Calculated properties

- Al2Nb3C (P4_132), Ga substituting for Al, 1 of 8 replaced: BEEF-vdW substitution energy 0.12 eV